Calculated properties

compound & symmetry & functional & absorption cross section per unit volume of a small sphere in water from 400 to 700 nm [μm²/μm³] & absorption cross section per unit volume of a small sphere in water from 700 to 1350 nm [μm²/μm³] \\
\hline
YRh4GaSn2 & R-3m & r2SCAN & 17 & 6.3 \\
VPtB & Cmcm & r2SCAN & 12 & 3.6 \\
cubic Laves phase ZrW2 & - & r2SCAN & 9.6 & 3.3 \\
MgRuGa5 & P4/mmm & r2SCAN & 12 & 4.3 \\
hexagonal rhenium diboride & - & r2SCAN & 7.8 & 10 \\
Pd8Zn2S & Immm & r2SCAN & 17 & 5.0 \\
La2NiSn2 & C2/m & r2SCAN & 16 & 6.3 \\
Sc4TeSe2 & Cmcm & r2SCAN & 30 & 7.5 \\
Y2NiPdC & P4/mmm & r2SCAN & 21 & 6.8 \\
Y2Cu4GeSi3 & P-4m2 & r2SCAN & 14 & 7.2 \\
Y5Rh6In & Immm & r2SCAN & 21 & 6.3 \\
ScZrFe2 & Fm-3m & r2SCAN & 14 & 3.8 \\
HfCu3Si2 & C2/m & r2SCAN & 13 & 6.0 \\
Bi2PdO4 & I4cm & r2SCAN & 5.7 & 2.5 \\
BaSrPd2P2 & P-3m1 & r2SCAN & 34 & 5.3 \\
Sr2CaLaPt & P4/mmm & r2SCAN & 46 & 6.5 \\
FePt4CuGa2 & P4/mmm & r2SCAN & 17 & 5.4 \\
Mg2Rh5GeP2 & P4/mbm & r2SCAN & 16 & 5.7 \\
ScZn11Ge & C2/m & r2SCAN & 7.6 & 2.9 \\
SrLa2Ga6 & P6/mmm & r2SCAN & 14 & 6.9 \\
Ba2YZrO6 & Fm-3m & r2SCAN & 0.81 & 3.7 \\
Ba3Ru2O7 & I4/mmm & r2SCAN & 4.8 & 20 \\
CaYGa4 & I-4m2 & r2SCAN & 16 & 8.8 \\
MnPd4Pt & Cmmm & r2SCAN & 14 & 3.6 \\